DFT results

Measurements on Si3N4 (amorphous) find an electron affinity of 2.1 eV. When the β-Si3N4(0001) surface [P6_3/m, hexagonal] (t_film = 7.3 Å) is calculated with PBE+D3, the electron affinity is 3.9 eV.

When Zr3CN [R-3, rhombohedral] is calculated with PET-OMat-S (machine-learned potential), the elastic constant C44 is 97.10 GPa.

When a neutral Cu vacancy (V_{Cu}) in ZrCuSiAs [P4/nmm, tetragonal] (vs. pure elements, 32 atoms/cell) is calculated with PBE (remark: doubtful: it includes the strain energy of another functional's geometry), the formation energy is -0.1 eV.

When a neutral Ge vacancy (V_{Ge}) (site 2 of 3) in ordered Si0.125Ge0.875 [R3m, rhombohedral] (Si-rich chemical potentials, 32 atoms per supercell, biaxial ε∥ = +1.6% in (111)) is calculated with PBEsol, the formation energy is 3.0 eV.

When ordered CdSe0.5Te0.5 [P3m1, trigonal] is calculated with Stillinger-Weber (force field), the volume is 31 Å³/atom.

When substitutional Sb (Sb_{Si}) (site 2 of 2) in R8 Si (1/32 substitution) is calculated with MACE-MPA-0 (machine-learned potential) (remark: doubtful), the substitution energy is 0.4 eV.

We ran r2SCAN+rVV10 on a neutral C interstitial defect (C_{i}) in NiPS3 [C2/m, monoclinic] (supercell size: 30 atoms) and found that its net spin moment of the cell is 0.000 μB and its largest spin moment on one atom is 1.365 μB.

When a sheet of gamma-GaSe [R3m] (1 layer) is calculated with PBE+D3(BJ), the mean distance to the nearest neighbour is 2.463 Å, the height between the outermost atoms is 4.817 Å and the lattice constant a is 3.770 Å.

We ran HSEsol on the ZrGeO4(100) surface [I-4m2, tetragonal] (t_film = 7.7 Å) and found that its ionization potential is 7.9 eV.

When a neutral Sc vacancy (V_{Sc}) in ScInAlN3 [P3m1, trigonal] (vs. pure elements, 24 atoms/cell) is calculated with PET-OMat-S (machine-learned potential), the formation energy is 8.3 eV.

As measured, GaS (P63/mmc) has an ionisation energy of 6.5 eV. When a sheet of GaS [R-3m, rhombohedral] (1L) is calculated with PBE+D3(BJ), the ionization potential is 6.3 eV.

We ran r2SCAN on the CuPt-ordered In0.5Ga0.5P(11-20) surface (t_film = 6.0 Å) and found that its electron affinity is 4.8 eV.

We ran SevenNet-l3i5 (machine-learned potential) on an Al-for-Si substitution (Al_{Si}) (8-fold site) in Pt3PdGe2Si2 [Pm, monoclinic] (1/8 substitution) and found that its substitution energy is -0.7 eV.

We ran PBE on NbVP2 [Imm2] and found that its mean Fermi velocity is 2.460 10⁵ m/s.

When a neutral S vacancy (V_{S}) in Zr2CS MAX phase (supercell size: 32 atoms) is calculated with r2SCAN, the mean outward shift of the defect site's first shell of neighbours is 0.006 Å and the largest shift of a host atom is 0.026 Å.

We ran PBEsol on ordered Sn0.625Si0.375 [P-43m, cubic] and found that its volume is 29 Å³/atom.

When ZnPt [P2_13, cubic] is calculated with PBE, the density of states within about 0.2 eV of the Fermi level is 0.397 states/eV per atom.

When a neutral Zr-on-Se antisite (site 4 of 5) in a sheet of Hf2ZrSe5Te (27-atom cell, from the pure elements) is calculated with PBEsol, the formation energy is 4.3 eV.

When Co2Ni2CuPd3 [Pmm2, orthorhombic] is calculated with PBE, the density of states within about 0.4 eV of the Fermi level is 1.180 states/eV per atom, the spin polarisation near the Fermi level is -61.06 %, the largest spin moment on one atom is 1.870 μB and the energy of mixing from CoNiCu2 and CoNiPd2 in the Pmm2 structure is -28.77 meV/atom.

We ran LDA on the Fe2Ni(10-10) surface [P-3m1, trigonal] (t_film = 13.5 Å) and found that its work function is 4.7 eV.

Experimentally, Si0.5Ge0.5 (alloy, amorphous) has an optical gap of 1.45 eV (film, hydrogenated a-Si,Ge:H, about 50 at.% Ge, glow discharge, Tauc plot). We ran HSE06@PBE on zinc-blende Si0.5Ge0.5 and found that its calculated band gap is 1.1 eV.

We ran PBEsol on the hexagonal NiSe(10-10) surface (t_film = 6.3 Å) and found that its work function is 5.0 eV.

When the GeSi5(11-20) surface [P3m1, trigonal] (5.8 Å film with H-terminated surfaces) is calculated with PBEsol, the ionization potential is 4.8 eV.

When Ti2CN [P4/mmm] is calculated with PBE, the formation energy is -1.3 eV/atom.

We ran PBEsol on LuAlTa2O8 [Immm] (remark: doubtful: the cell and its end members may not have kept one structure) and found that its energy of mixing from AlTaO4 and LuTaO4 in the Cmmm structure is 10.05 meV/atom.

We ran revPBE on spinel HgIn2S4 and found that its hole mass (harmonic mean over directions) is 0.954 m_e.

We ran PBEsol+D3(BJ) on a sheet of Al6TeS2Se3 (remark: doubtful: it includes the strain energy of another functional's geometry) and found that its energy of mixing from Al2TeSe and Al2SSe as such sheets is -14.91 meV/atom.

We ran r2SCAN on the ordered HgS0.6Te0.4(11-20) surface [R3m, rhombohedral] (t_film = 8.8 Å) and found that its mean distance to the nearest neighbour is 2.537 Å, its distance between the film's outermost nuclei is 7.663 Å and its shortest distance between two atoms is 2.463 Å.

We ran PBE on the Ta3Ti(110) surface [Fm-3m, cubic] (t_film = 4.7 Å) and found that its mean distance to the nearest neighbour is 2.663 Å, its distance between the film's outermost nuclei is 2.459 Å and its shortest distance between two atoms is 2.654 Å.

We ran PBEsol on a neutral B-on-Al antisite (site 2 of 2) in AlB2As2P [P3m1] (48-atom cell) and found that its density of states within about 0.4 eV of the Fermi level is 0.099 states/eV per atom.

We ran PBEsol on a (100) film of TaWMo (≈8-Å-thick layer with the outermost Mo substituted by Ti, indices in the ordered crystal's lattice basis) and found that its density of states within about 0.2 eV of the Fermi level is 1.010 states/eV per atom.

When YScInN3 [I4mm] is calculated with SevenNet-l3i5 (machine-learned potential), the shear modulus (Hill average) is 90.94 GPa, the Young's modulus (Hill average) is 228.2 GPa, the elastic constant C11 is 289.7 GPa, the elastic constant C12 is 79.03 GPa, the elastic constant C13 is 105.3 GPa and the elastic constant C33 is 236.8 GPa.